Simulation summary

According to r2SCANh, Ga16Ge8OS7 [I-4] has a calculated band gap with spin-orbit coupling of 1.10 eV, a density of 4.73 g/cm³ and an energy above competing phases of 61 meV/atom.
At the HSE06 level, Ga11O15N [P1] shows a calculated band gap with spin-orbit coupling of 3.49 eV.
At the r2SCANh level, SrTi8Sn15O32 [Cm] shows a calculated band gap with spin-orbit coupling of 1.80 eV, a density of 5.37 g/cm³ and an energy above competing phases of 51 meV/atom.
At the r2SCANh level, tetragonal Mg23Zn8SnS32 (magnesium zinc tin sulfide) [P-42m, tetragonal] shows a calculated band gap with spin-orbit coupling of 2.27 eV, a density of 2.61 g/cm³ and an energy above competing phases of 56 meV/atom.
At the HSE06 level, orthorhombic CdZn11Ti24O60 (cadmium zinc titanium oxide) [Imm2, orthorhombic] shows a calculated band gap with spin-orbit coupling of 4.68 eV.
According to r2SCANh, Sr15In16SnO40 [P1] has a calculated band gap with spin-orbit coupling of 2.13 eV, a density of 5.79 g/cm³ and an energy above competing phases of 72 meV/atom.
At the HSE06 level, trigonal Sr7PbTa32O88 (strontium lead tantalum oxide) [P312, trigonal] shows a calculated band gap with spin-orbit coupling of 4.30 eV.
At the r2SCANh level, TlGa15Ge8S8 [C2] shows a calculated band gap with spin-orbit coupling of 1.51 eV, a density of 4.84 g/cm³ and an energy above competing phases of 38 meV/atom.
At the r2SCANh level, monoclinic PbZn16Ti7O32 (lead zinc titanium oxide) [C2, monoclinic] shows a calculated band gap with spin-orbit coupling of 3.73 eV, a density of 5.72 g/cm³ and an energy above competing phases of 17 meV/atom.
According to HSE06, tetragonal Mn3ZnSr8Ge8O4S24 [I-4, tetragonal] has a calculated band gap with spin-orbit coupling of 3.37 eV.
At the HSEsol level, tetragonal Al8Ga7Ag16BSe32 [I-4, tetragonal] shows a calculated band gap with spin-orbit coupling of 1.80 eV, a density of 5.44 g/cm³ and an energy above competing phases of 6 meV/atom.
According to r2SCANh, tetragonal TiIn23Al8P32 (titanium indium aluminum phosphide) [P-42m, tetragonal] has a calculated band gap with spin-orbit coupling of 1.48 eV, a density of 4.19 g/cm³ and an energy above competing phases of 34 meV/atom.